DFT results

an extra Ni atom in amorphous SiO2 with one OH group to six Si, charge -1, mean over cells' lowest sites | r2SCAN (remark: this method missed its lab check; the glass is a bond-switching model) | distance between Ni and the closest atom: 1.60 Å
excess Ni atom in non-crystalline Y2O3, charge +3, mean over cells' lowest sites | r2SCAN (remark: this method missed its lab check; a learned potential made the glass) | distance between Ni and the closest atom: 1.83 Å
InP (F-43m), Ni_In at the perfect screw dislocation, Burgers vector 1/2⟨110⟩, line along ⟨110⟩, core structure: glide set, reconstructed with a double period, one defect per 16.7 Å of line | r2SCAN | nearest-neighbor distance of Ni at the dislocation core, charge state 0: 2.19 Å | q_Löwdin(Ni) at the dislocation core, defect charge q = 0: 0.57 e | m_Hirshfeld(Ni) at the dislocation core, q = 0: 0.68 μB | distance from the dislocation core center to the most stable site, q = 0: 1.9 Å | excess Voronoi cell volume in the defect-free core at its preferred segregation site (charge state 0): 10.8 %
AlN (P63mc), Ni substituting for Al at a c-type threading screw dislocation (TSD), Burgers vector [0001], line along [0001], lowest core structure found, one defect per 10.0 Å of line | r2SCAN | nearest-neighbor distance of Ni at the dislocation core, charge state -1: 1.92 Å | q_Löwdin(Ni) at the dislocation core, defect charge q = -1: 0.94 e | distance from the dislocation core center to the most stable site, q = -1: 1.5 Å | excess Voronoi cell volume in the defect-free core at its preferred segregation site (charge state -1): 3.8 %
a-SiOₓ with x = 1.75 and one extra Ni atom, charge 0, mean over cells' lowest sites | r2SCAN (remark: this method missed its lab check; the glass is a bond-switching model) | distance between Ni and the closest atom: 1.98 Å